DFT results

1. HgCd3Br8 in R-3m: HSE06 calculated E_g^dir 2.93 eV, calculated band-gap energy (incl. SOC) 2.84 eV, calculated minimum vertical band gap in the presence of SOC 2.84 eV
2. TbAg3(CN)6·3H2O in P63/mcm: HSE06 (remark: 4f levels left out) calculated E_g^dir 3.17 eV
3. C12H18N4NiO3 in P-1: HSE06 calculated E_g^dir 3.23 eV, calculated band-gap energy (incl. SOC) 3.22 eV
4. K4IrO6 in R-3c: HSE06 calculated E_g^dir 1.41 eV